First-principles data

Mg2SiO4 (Cmc21) was studied in r2SCAN, where its mean phonon frequency (Mg) equals 338 cm-1, its mean phonon frequency (Si) equals 481 cm-1 and its mean phonon frequency (O) equals 516 cm-1. Within r2SCAN+U, SnFe2MgO6 (R3) is found to have a mean phonon frequency (Mg) of 318 cm-1, a mean phonon frequency (Fe) of 252 cm-1, a mean phonon frequency (Sn) of 209 cm-1 and a mean phonon frequency (O) of 449 cm-1.